Task: estimate the TM result for tetragonal V₂WSi₂ (space group No. 127) (remark: doubtful: it includes the strain energy of another functional's geometry).
Answer: ΔEf -0.51 eV atom⁻¹

Task: estimate the DFT (PBEsol) result for the (001) facet of tetragonal Ti₂Au (space group No. 139) (22.3 Å film).
Answer: surface energy 2.91 J/m2

Q: What does r2SCAN+D3(BJ) give for the Sb_Te defect (site 3 of 3) in trigonal W₂Mo₂S₅Te₃ (space group No. 156) (1 in 9)?
A: The substitution energy is 1.04 eV.

Q: What does PET-OMat-S (machine-learned potential) give for the Fe_Cr defect in orthorhombic EuCr₂As₂ (space group No. 71) (1 in 16)?
A: The substitution energy is -0.34 eV.